First-principles data

According to r²SCAN, V4MoSb4 [I4/m] has a states at Fermi level with spin-orbit coupling of 0.87 per eV per atom.

At the r2SCAN+rVV10 level, AgIn4SnSe8 [R3m] shows a states at Fermi level with spin-orbit coupling of 0.18 per eV per atom.

According to r²SCAN, Zr5Mn4Au [P4/mmm] has a states at Fermi level with spin-orbit coupling of 0.73 per eV per atom.

According to r²SCAN, Rh4Ir3Cu [C2/m] has a states at Fermi level with spin-orbit coupling of 0.77 per eV per atom and a cohesive energy with spin-orbit coupling of 5.53 eV/atom.

According to r²SCAN, SrCu2Au3 [P6/mmm] has a states at Fermi level with spin-orbit coupling of 0.44 per eV per atom.

According to r²SCAN, VPd6Te [P4/mmm] has a states at Fermi level with spin-orbit coupling of 0.74 per eV per atom.

At the r²SCAN level, In14BiSb [Amm2] shows a states at Fermi level with spin-orbit coupling of 0.42 per eV per atom.

According to r²SCAN, Zr2Ru5B2Sb [P4/mbm] has a states at Fermi level with spin-orbit coupling of 0.31 per eV per atom.

According to r²SCAN, LiTl3Sb2S6 [C2/m] has a states at Fermi level with spin-orbit coupling of 0.43 per eV per atom.

At the r2SCAN+rVV10 level, Ta2IrS6 [C2/m] shows a states at Fermi level with spin-orbit coupling of 0.25 per eV per atom and a cohesive energy with spin-orbit coupling of 5.47 eV/atom.

At the r²SCAN level, Y3Os [Pnma] shows a states at Fermi level with spin-orbit coupling of 0.73 per eV per atom and a cohesive energy with spin-orbit coupling of 5.23 eV/atom.

At the r²SCAN level, Pt12Al3Sb [P4/mmm] shows a states at Fermi level with spin-orbit coupling of 0.36 per eV per atom.

At the r2SCAN+rVV10 level, Zn2InSb2 [P-3m1] shows a states at Fermi level with spin-orbit coupling of 0.31 per eV per atom.

According to r²SCAN, LaFeSn3 [I4mm] has a states at Fermi level with spin-orbit coupling of 0.46 per eV per atom.

According to r²SCAN, EuPuF6 [Fm-3m] has a states at Fermi level with spin-orbit coupling of 1.79 per eV per atom.

At the r²SCAN level, TiTa2W3 [P4/mmm] shows a states at Fermi level with spin-orbit coupling of 1.06 per eV per atom and a cohesive energy with spin-orbit coupling of 7.09 eV/atom.